crystal  symmetry  case  experimental value  functional  remark  result
gas-phase DEA channel Ga(CF3)3 + e⁻ → Ga(CF3)2 + CF3⁻  -  -  -  ωB97M-V//ωB97X-D3(BJ)  not checked against measurements  Eth (thermochemical, 0 K) 1.15 eV
CO2 adsorbed on bare α-quartz SiO2(0001) with siloxane-bridge termination  -  molecular adsorption, coverage 0.70 nm⁻²  -  HSE06-D3//r2SCAN+rVV10  not checked against measurements  electronic adsorption energy ΔE_ads, exothermic negative -0.22 eV
gas-phase negative ion formation via e⁻ + MoCl2(CO)2 → MoCl(CO)2⁻ + Cl  -  -  -  CCSD(T)//ωB97X-D3(BJ)  not checked against measurements  Eth (thermochemical, 0 K) 1.39 eV
gaseous InCl2(AsH3)  -  name: (arsine)dichloroindium  -  binary-encounter-Bethe (BEB) theory on Hartree-Fock orbitals with an ωB97M-V threshold  not checked against measurements  maximum total electron-impact ionization cross section 15.1 Å²; electron energy at the ionization cross section maximum 67 eV
alpha-germanium  -  Be substitutional (Be_Ge)  Ge (Fd-3m): defect level above the valence band = 0.06 eV (for Be, acceptor), defect level above the valence band = 0.024 eV (for Be, acceptor), defect level above the valence band = 58 meV (for Be, double acceptor, second level), defect level above the valence band = 0.06 eV (for Be, double acceptor, (2-/-), substitutional)  r2SCAN with HSE06 band edges + a hydrogenic model with r2SCAN's band mass  an unsure finite-size correction; spin-orbit coupling matters here, and is left out; this method missed its lab check  (0/−) thermodynamic transition level above the valence band edge 0.01 eV; (0/−) thermodynamic transition level below the conduction band edge 0.75 eV; (−/2−) thermodynamic transition level above the valence band edge 0.05 eV; (−/2−) thermodynamic transition level below the conduction band edge 0.71 eV
an isolated pair of neutral Mn and Sr atoms  -  lowest electronic state found, relative to the separate atoms  -  scalar-relativistic CCSD(T)  not checked against measurements; less sure, as one determinant describes the pair poorly  V(r = 1.8 Å) 5.466 eV; V(r = 2 Å) 3.738 eV; V(r = 2.2 Å) 2.953 eV; V(r = 2.4 Å) 2.169 eV; V(r = 2.6 Å) 1.596 eV
reactant-side complex on the gas-phase pathway from HfI4 + B(OH)(OSiH3)2 to Hf(OB(OSiH3)2)I3 + HI  -  singlet; second reactant: a molecular model of boron's hydroxyl; surface modeled: silica  -  PW6B95-D3(BJ)//ωB97X-D3(BJ)  not checked against measurements  enthalpy at 298 K with respect to the infinitely separated reactants -62.1 kJ mol⁻¹
bare NiAl(110)  -  surface Al atom (bonded to 6 Ni and 2 Al, and to N of the adsorbate; 0.6 Å above the adsorbate-free surface's top heavy atom) beside intact adsorbed HfCp(NMe2)3, coverage 1.08 per nm²  -  PBEsol ΔSCF on r2SCAN+rVV10 geometries  its lab check passed, but had no case like this  Al 2p3/2 binding energy shift relative to the substrate peak 0.31 eV
one Zn atom on unsupported monolayer h-BN with a di-vacancy defect  -  adsorbed state, 70-atom supercell of the sheet  -  r2SCAN+rVV10  -  highest occupied molecular orbital (HOMO) energy with respect to the vacuum on the atom's side of the sheet -5.86 eV; ε_LUMO relative to E_vac on the atom's side -2.43 eV
diamond cubic silicon  Fd-3m, cubic  N-Ni pair (N_Si–Ni_i), charge +1, Cs symmetry, local vibrational mode: the only one found about its light atoms  -  r2SCAN  the structure may be metastable in r2SCAN; further local modes may be missing  kinetic energy distribution (KED) fraction for the N atom in the defect 0.84; squared amplitude of the normalized mass-weighted eigenvector on a Si atom 1.88 Å from the defect N 0.07; squared amplitude of the normalized mass-weighted eigenvector on a Ni atom 1.93 Å from the defect N 0.04; squared amplitude of the normalized mass-weighted eigenvector on a Si atom 1.93 Å from the defect N 0.02; displacement angle θ relative to ⟨111⟩ (defect N) 1 °
N_i at the (131) twin in C54 TiSi2  -  1 solute atom per 0.73 nm², axes chosen with a < b < c  -  RPBE  not checked against measurements  most negative segregation energy from an interstitial site in bulk TiSi2 (negative if segregation is favoured) -0.96 eV
initially bare Ir(111), after adsorbing 5.2 S per nm²  -  reaction H2S(g) → S(surface) + H2(g), 0.76 nm² cell  -  RPBE//r2SCAN+rVV10  r2SCAN+rVV10 missed its lab check  average reaction energy from zero to this coverage -1.68 eV